Simulation summary

Compound  Space group  System  Method  Result  experiment
hexagonal lutetium disilicide  -  (0001) plane strained biaxially by +1%  DFT-PBE  lattice constant a 4.137 Å; lattice constant c 3.753 Å; density 6.899 g/cm³; mean distance to the nearest neighbour 2.605 Å; shortest distance from Lu to its first shell of neighbours 3.038 Å; longest distance from Lu to its first shell of neighbours 3.038 Å  unstrained LuSi2 (AlB2 type, P6/mmm): a = 3.745, c = 4.05 Å; unstrained LuSi2 (phase not stated): density 7.8 g/cm³ (X-ray)
tetragonal barium zirconium titanium oxide Ba₂ZrTiO₆  P4/mmm  -  DFT-PBE  lattice constant a 5.821 Å; lattice constant c 4.150 Å; density 6.021 g/cm³; mean distance to the nearest neighbour 2.204 Å; shortest distance from Zr to its first shell of neighbours 2.075 Å; longest distance from Zr to its first shell of neighbours 2.117 Å  -
rhombohedral CuAlC₂O₆  R3̄  (0001) plane strained biaxially by -0.75%  DFT-PBEsol  lattice constant a 4.540 Å; lattice constant c 15.01 Å; density 3.915 g/cm³; mean distance to the nearest neighbour 1.444 Å; shortest distance from Cu to its first shell of neighbours 2.228 Å; longest distance from Cu to its first shell of neighbours 2.228 Å  -
trigonal GeSi₃C₄  P3m1  (0001) plane strained biaxially by +1.5%  DFT-PBEsol  lattice constant a 3.163 Å; lattice constant c 10.17 Å; density 3.863 g/cm³; mean distance to the nearest neighbour 1.903 Å; shortest distance from C to its first shell of neighbours 1.879 Å; longest distance from C to its first shell of neighbours 1.995 Å  -
hexagonal magnesium telluride  P6₃mc  -  DFT-PBE  lattice constant a 4.605 Å; lattice constant c 15.01 Å; density 3.660 g/cm³; mean distance to the nearest neighbour 2.817 Å; shortest distance from Te to its first shell of neighbours 2.815 Å; longest distance from Te to its first shell of neighbours 2.820 Å  MgTe (wurtzite, P63mc): density 3.85 g/cm³
monoclinic Ti₃V₃C₂N₄  C2/m  (001) plane strained biaxially by -2.4%  DFT-PBE  lattice constant a 9.666 Å; lattice constant b 2.904 Å; lattice constant c 8.424 Å; density 5.777 g/cm³; mean distance to the nearest neighbour 2.032 Å; shortest distance from Ti to its first shell of neighbours 2.062 Å  -
trigonal Ga₅AlN₅P  P3m1  (0001) plane strained biaxially by +4.5%  DFT-PBE  lattice constant a 3.447 Å; lattice constant c 16.07 Å; density 4.785 g/cm³; mean distance to the nearest neighbour 2.013 Å; shortest distance from N to its first shell of neighbours 1.979 Å; longest distance from N to its first shell of neighbours 2.070 Å  -
NaFeO2  C2/m  +2.4% biaxial strain in the (100) plane  DFT-PBE  lattice constant a 5.315 Å; lattice constant b 3.097 Å; lattice constant c 5.803 Å; density 4.091 g/cm³; mean distance to the nearest neighbour 2.160 Å; shortest distance from Na to its first shell of neighbours 2.408 Å  unstrained NaFeO2 (phase not stated): density 4.05 g/cm³
HfZrO4  P-4m2  +1% biaxial strain in the (001) plane  DFT-PBEsol  lattice constant a 3.605 Å; lattice constant c 5.134 Å; density 8.306 g/cm³; mean distance to the nearest neighbour 2.077 Å; shortest distance from Hf to its first shell of neighbours 2.071 Å; longest distance from Hf to its first shell of neighbours 2.071 Å  -
monoclinic La₄O₃S₃  P2/m  at 4.5 GPa  DFT-PBEsol  lattice constant a 6.454 Å; lattice constant b 3.863 Å; lattice constant c 8.069 Å; density 5.818 g/cm³; mean distance to the nearest neighbour 2.509 Å; shortest distance from S to its first shell of neighbours 2.668 Å  -
Ge3C  P3m1  +1.6% biaxial strain in the (0001) plane  DFT-PBE  lattice constant a 3.698 Å; lattice constant c 6.139 Å; density 5.250 g/cm³; mean distance to the nearest neighbour 2.159 Å; shortest distance from Ge to its first shell of neighbours 2.023 Å; longest distance from Ge to its first shell of neighbours 2.488 Å  -
orthorhombic Ti₃Co₂Ge₂Si  Cmcm  -  DFT-PBE  lattice constant a 3.832 Å; lattice constant b 9.435 Å; lattice constant c 12.68 Å  -